Crystal, Symmetry, Theory, Result
Ba2HfO6Ru, "Fm-3m, no. 225", DFT-r2SCAN, second-order elastic constant C11 323 GPa; second-order elastic constant C12 103 GPa; second-order elastic constant C44 82.5 GPa
Na3PoS2, "Ibam, no. 72", r²SCAN+rVV10, real part of the dielectric constant at a wavelength of 633 nm 5.1; absorptive part ε_2 of the complex permittivity for 633 nm light 2.5
Al5CrRh, "P4/mmm, no. 123", DFT-r2SCAN, ρ × λ (worst axis) 19.4 ×10⁻¹⁶ Ω m²; charge-current spin polarization P_j 9 %
BiNp2S6Tl3, "C2/m, no. 12", r²SCAN+rVV10, electric field gradient V_zz at Bi -9.63 ×10²¹ V/m²; electric field gradient asymmetry η at the bismuth nucleus 0.16; magnitude of the Bi quadrupole coupling constant 98.3 MHz; highest Bi NQR frequency 16.3 MHz
Fe2NiAuN, P4/mmm, DFT-r2SCAN, electron occupation of the 2p subshell per nitrogen atom 4.4; band center ε_2p − E_F of occupied N states -6.36 eV
Ga3Hf4Ir, "Pmm2, no. 25", DFT-r2SCAN, G 67.9 GPa; modulus of elasticity 176 GPa; Poisson's ratio (μ) 0.30; ρ 12.5 g/cc; incompressibility K 146 GPa; universal anisotropy index A^U 2.0
Ir4La2Si3Ta, "P-4m2, no. 115", DFT-r2SCAN, magnitude of the Ta quadrupole coupling constant 952 MHz; highest Ta NQR frequency 204 MHz
CoPuF6, R-3, r²SCAN+U, net magnetic moment μ 0.12 μB per atom
Al10Fe2U, "Cmcm, no. 63", DFT-r2SCAN, ⟨V_Bader⟩(U) 22.0 Å³; ⟨V_Bader⟩(Fe) 25.9 Å³; ⟨V_Bader⟩(Al) 12.6 Å³
Cl8Cu2RbTh, "P-1, no. 2", r²SCAN+rVV10 shifted to the HSE06 gap, calculated E_onset − E_g 0.00 eV; direct absorption edge (α = 10 μm⁻¹) 0.91 eV; α_direct at λ = 589 nm 1.0 per μm; limiting efficiency of a 0.5-micrometre-thick solar cell based on the direct absorption spectrum 13.5 %
ordered Sr0.2Ca0.8Au, "P4/mmm, no. 123", DFT-r2SCAN, wavelength of the reflectance dip 520 nm; dip reflectance 32 %
Ti2Cu3, P4/nmm, DFT-r2SCAN, ⟨V_Bader⟩(Ti) 11.4 Å³; ⟨V_Bader⟩(Cu) 14.8 Å³